Simulation summary

compound  case  theory  remark  energy of the initial state relative to the neutral passivated site alone and H2 in the gas [eV]
arsenic dangling bond with two Ga back-bond neighbors near the interface between Al₂O₃ and As-terminated GaAs(001)  0.7 Å into the GaAs from interface 1, the upper As-terminated (001) face of GaAs against Al2O3, total charge 0, reaction: As-H + H′2 → As-H′ + HH′  r2SCAN  one path at one site in one model; an end point may not be fully relaxed; not checked against measurements  0.37